Computed values

GaAl3P4 [P-43m], interstitial Zn, an ordered alloy by DD-RSH-CAM => shortest Zn–P bond length, q = +2 2.40 Å